SiMe3F adsorbed on fluorinated monoclinic HfO2(-111), with 18.3 F per nm² (0.76 intact molecules per nm²) was studied in HSE06-D3//r2SCAN+rVV10 (remark: not checked against measurements; the surface is metastable, as it has a lower form; a bond of the surface opens), where its adsorption energy E_ads (negative = exothermic) equals -1.20 eV.

Within RPBE-D3//r2SCAN+rVV10, AlMe2Cl adsorbed on β-Si3N4(0001) with 6.0 Si-H and 6.0 NH per nm² (0.67 intact molecules per nm²) (remark: not checked against measurements; counts from the monomer, though the vapour can be largely dimers) is found to have an adsorption energy E_ads (negative = exothermic) of -1.06 eV.

CuCl adsorbed on the Al-terminated (001) face of θ-CuAl2 after preadsorption of 6.8 CH3 species per nm² (lateral cell area: 1.46 nm²) was studied in optB88-vdW//rev-vdW-DF2 (remark: the same calculation in rev-vdW-DF2 missed its lab check on clean surfaces; the surface itself rearranges; the layer rearranges into a higher form than its reference, and a lower one may exist; an adsorbed state may be short-lived), where its E_ads (negative if bound) equals -2.87 eV and its adsorption energy relative to that on the clean surface (positive = destabilized) equals 0.46 eV.

MgCp2 adsorbed on amorphous SiO2 with 4.1 Si-CH3 per nm² (0.69 intact molecules per nm²) was studied in RPBE-D3//r2SCAN+rVV10 (remark: not checked against measurements; one small patch, and a learned potential made the glass), where its adsorption energy E_ads (negative = exothermic) equals -0.54 eV.

Within RPBE-D3//r2SCAN+rVV10, H-adsorbed freestanding monolayer WSe2 (areal density of adsorbates: 0.66 nm⁻²) (remark: not checked against measurements) is found to have an adsorption energy E_ads (negative = exothermic) of -0.88 eV and a ΔE_ads relative to ½ H2(g) of 1.41 eV.

Within rev-vdW-DF2, atomic F adsorbed on Mo(321) precovered with 7.2 F per nm² (1.11 nm² cell) (remark: this method missed its lab check on clean surfaces) is found to have an E_ads (negative if bound) of -5.20 eV and an adsorption energy relative to that on the clean surface (positive = destabilized) of 0.61 eV.

Within r2SCAN+rVV10, atomic fluorine adsorbed on the clean (111) facet of Ir (areal density of adsorbates: 0.98 nm⁻²) (remark: this method missed its lab check) is found to have an adsorption energy E_ads (negative = exothermic) of -3.44 eV and a ΔE_ads relative to ½ F2(g) of -2.57 eV.

Within rev-vdW-DF2//r2SCAN+rVV10, NH3 adsorbed on H-terminated 4H-SiC(0001), with one H on each top Si atom (1.02 intact molecules per nm²) (remark: not checked against measurements) is found to have an adsorption energy E_ads (negative = exothermic) of -0.10 eV.

adsorption structure of H2 on unterminated cubic TaN(100), distorted (0.65 intact molecules per nm²) was studied in r2SCAN+rVV10 (remark: this method missed its lab check; the thin slab distorts; the surface is metastable, as it has a lower form), where its adsorption energy E_ads (negative = exothermic) equals -0.17 eV.

Within RPBE-D3//r2SCAN+rVV10, Co(CO)3(NO) adsorbed on silicon (100)-(2×1) terminated with one Cl per dimer atom (0.85 intact molecules per nm²) (remark: not checked against measurements) is found to have an adsorption energy E_ads (negative = exothermic) of -0.27 eV.

N2 adsorbed on germanium (100)-(2×1) terminated with one H per dimer atom (0.78 intact molecules per nm²) was studied in HSE06-D3//r2SCAN+rVV10 (remark: not checked against measurements), where its adsorption energy E_ads (negative = exothermic) equals -0.15 eV.

tBuSH adsorbed on bare Cu(111) (coverage 1.14 per nm², intact) was studied in rev-vdW-DF2 (remark: the same calculation in r2SCAN+rVV10 missed its lab check), where its adsorption energy E_ads (negative = exothermic) equals -0.83 eV.